First-principles data

Compound, Symmetry, Theory, Result
Na3CuBr4, "I-42m, no. 121", r2SCAN+SOC, hole-band spin splitting 4 meV; conduction-band spin splitting 0.00 meV
Ag2MgGeO4, I-4, r2SCAN+SOC, hole-band spin splitting 35 meV; conduction-band spin splitting 0.00 meV
BiGaV2O8, P-3m1, r2SCAN+SOC, hole-band spin splitting 0.00 meV; spin-splitting parameter α of the valence band 0.00 eV Å; conduction-band spin splitting 0.00 meV; conduction band spin splitting parameter α_c 0.00 eV Å
RbAuBr2Cl2, "C2/c, no. 15", r2SCAN+SOC, hole-band spin splitting 0.00 meV; spin-splitting parameter α of the valence band 0.00 eV Å; conduction-band spin splitting 0.00 meV; conduction band spin splitting parameter α_c 0.00 eV Å
C4H12FeN10S4, "P-1, no. 2", r2SCAN+SOC, hole-band spin splitting 0.00 meV; spin-splitting parameter α of the valence band 0.00 eV Å; conduction-band spin splitting 0.00 meV; conduction band spin splitting parameter α_c 0.00 eV Å
CsKNbSeS2, "P-1, no. 2", r2SCAN+SOC, hole-band spin splitting 0.00 meV; spin-splitting parameter α of the valence band 0.00 eV Å; conduction-band spin splitting 0.00 meV; conduction band spin splitting parameter α_c 0.00 eV Å
C5H5BClNO2, "P2_1/c, no. 14", r2SCAN+SOC, hole-band spin splitting 0.00 meV; spin-splitting parameter α of the valence band 0.00 eV Å; conduction-band spin splitting 0.00 meV; conduction band spin splitting parameter α_c 0.00 eV Å
KScIn2Cl6, "R-3, no. 148", r2SCAN+SOC, hole-band spin splitting 0.00 meV; spin-splitting parameter α of the valence band 0.00 eV Å; conduction-band spin splitting 0.00 meV; conduction band spin splitting parameter α_c 0.00 eV Å
Rb2Ag2ZrSe4, "C222, no. 21", r2SCAN+SOC, hole-band spin splitting 0.00 meV; spin-splitting parameter α of the valence band 0.06 eV Å; conduction-band spin splitting 0.00 meV
Ba3GaSb3, "Cmce, no. 64", r2SCAN+SOC, hole-band spin splitting 0.00 meV; spin-splitting parameter α of the valence band 0.00 eV Å; conduction-band spin splitting 0.00 meV; conduction band spin splitting parameter α_c 0.00 eV Å
Al2HfO5, "Cmcm, no. 63", r2SCAN+SOC, hole-band spin splitting 0.00 meV; spin-splitting parameter α of the valence band 0.00 eV Å; conduction-band spin splitting 0.00 meV; conduction band spin splitting parameter α_c 0.00 eV Å
CuAlSeS, "Cc, no. 9", r2SCAN+SOC, hole-band spin splitting 0.00 meV; spin-splitting parameter α of the valence band 0.08 eV Å; conduction-band spin splitting 0.00 meV; conduction band spin splitting parameter α_c 0.07 eV Å